Simulation summary

reaction Ru(CH2CHCHCH2)(PhEt)* + O* → Ru(PhEt)* + CH2CHCHCH2O* on Ru(10-15), PhEt: ethylbenzene | harmonic transition-state theory on RPBE//rev-vdW-DF2 (remark: an adsorbate's ring lies on the surface, and has nearly left its metal; only an estimate, as no saddle converged) | log10 of the reverse reaction rate per site in s⁻¹ at unit coverages and 300 °C -2.7
β-Ga2O3 (010) surface without adsorbates, C atom (in C4H10AlO; bonded to H, O and 2 C) of reacted AlMe2(OiPr) (split into C4H10AlO (on Ga and O) and CH3 (on Ga)), coverage 0.73 × 10¹⁴ cm⁻² | HSE06 ΔSCF on r2SCAN+rVV10 geometries (remark: not checked against measurements; the surface is metastable, as it has a lower form; other products may be lower) | ΔBE(C 1s) vs. C bonded to H, O and 2 C in AlMe2(OiPr)(g) 0.02 eV
reaction Mo(CH2CHCH2)Cp(CO)2* + O* → Mo(CH2CHCH)Cp(CO)2* + OH* on Mo(110) precovered with 9.1 O per nm², surface cell area 1.75 nm² | harmonic transition-state theory on optB88-vdW//rev-vdW-DF2 (remark: the same calculation in rev-vdW-DF2 missed its lab check on clean surfaces' barriers; the layer rearranges into a higher form than its reference, and a lower one may exist; may be too fast, as any rise to the separated fragments isn't counted) | log10 k_fwd (s⁻¹ per site, unit coverages) at 200 °C -3.6 | log10 k_fwd (s⁻¹ per site, unit coverages) at 300 °C -0.7 | log10 k_fwd (s⁻¹ per site, unit coverages) at 400 °C 1.3
cubic GaP, nearest-neighbor Va_Ga–Si_Ga pair, charge 0, spin 1, about Cs symmetry, nucleus: P with 4 Ga at 2.36 to 2.39 Å, 3.85 Å from the atom with the most spin, mean of 2 alike | hybrid DFT (HSE06) (remark: the isotropic part lacks core polarization) | ³¹P HFC A_xx (principal value of smallest magnitude) 12.3 MHz | middle principal phosphorus-31 HFC value by magnitude 12.8 MHz | ³¹P principal hyperfine coupling constant (largest in magnitude) 36.3 MHz
amorphous In-Zn oxide (In:Zn = 1:1), O atom (bonded to 3 In and 1 Zn; 3.13 Å from the defect) at an O vacancy (charge 0; the missing O was bonded to 3 In and 1 Zn; nearest metals Zn at 1.6 Å, In at 2.0 Å, In at 2.0 Å, In at 2.9 Å and In at 3.1 Å) | LAK on r2SCAN geometries (remark: such values missed their lab check; a learned potential made the glass) | ¹⁷O quadrupole coupling constant (C_Q) -0.77 MHz
a shorted capacitor of polar (Pca21) ZrO2 (001) between Mo(110) electrodes, 8 cation planes thick, bcc Mo strained to fit the film, abrupt single-domain model, polarization counted from cubic fluorite, with 1/2 O added and 1/2 H added for each outermost cation at its top interface, polarized toward the top interface | r2SCAN+rVV10 (remark: not checked against measurements) | change in the top electron barrier on going from the stoichiometric to the off-stoichiometric interface -0.06 eV
W (Im-3m), point defect Cd_W | PBEsol on r2SCAN geometries (remark: not checked against measurements) | solution energy of Cd relative to bulk Cd 2.24 eV
O interstitial defect in the vicinity of the monoclinic HfO2(001)/a-SiO2 interface, 5.2 Å into amorphous SiO2 from interface 2, bonded to 1 O + 2 Si at charge +1 and to 2 Si at charge -2 | hybrid DFT (HSE06) (remark: one site in one model; the defect moves or rebonds away from this site; not converged with the cell's size; this method missed its lab check) | U_eff (q = -1) -1.09 eV
Al–O bond cleavage in AlF2(H2O)-OAl(OH)2(H2O) (a cluster model of Al2O3) by H3PO4 in aqueous solution, explicit solvation by 3 further H2O, 1 mol dm⁻³ etchant, mechanism in which the metal first coordinates the new ligand | r2SCAN-D4/SMD//B3LYP-D4 (remark: this method missed its lab check; the change with temperature is unreliable; the metal has fewer neighbors than in many solids, so may react far more easily than its film; the metal may hold too few waters; ωB97M-V's barriers on metals are below measured ones; forms with a further bridge, which can be much lower, were left out) | per-bond log10 TST rate (rate in s⁻¹) for 1 M etchant at T = 80 °C 7.1 | per-bond log10 TST rate (rate in s⁻¹) for 1 M etchant at T = 160 °C 8.2
Al(acac) adsorbed on Al/Cu-terminated θ-CuAl2(101), acac: acetylacetonate | rev-vdW-DF2 | longest intra-adsorbate Al-O bond length 1.83 Å | longest intra-adsorbate C-O bond length 1.52 Å
thermal ALD of Cu on Cu(111) from Cu(dmap)2, then chd, doses: 10 Pa for 2 s then 100 Pa for 10 s, with 5 s purges, chd: 1,3-cyclohexadiene, dmap: 1-dimethylamino-2-propoxide | a mean-field microkinetic model on rev-vdW-DF2 (worse than guessing on published processes) (remark: this model missed its lab check; deposition by the precursor itself is probably false at low temperatures; the precursor already loosens a ligand as it lands; the model has no sink for the precursor's carbon, so any that stays limits growth; unlimited, CVD-like growth from an endless supply of gas) | net per-cycle Cu growth at 100 °C 1000 atoms/nm² | net per-cycle Cu growth at 200 °C 14000 atoms/nm² | net per-cycle Cu growth at 300 °C 130000 atoms/nm² | net per-cycle Cu growth at 400 °C 120000 atoms/nm²
polar orthorhombic (Pca21) ZrO2 with Mg on 6.25% of the cation sites and Mo on 6.25% of the cation sites, stress-free, one quasi-random Zr28Mg2Mo2O64 cell | hybrid DFT (HSE06) (remark: not checked against measurements) | isotropic aggregate bulk modulus, (K_V + K_R)/2 151 GPa | Hill shear modulus, G_H 85 GPa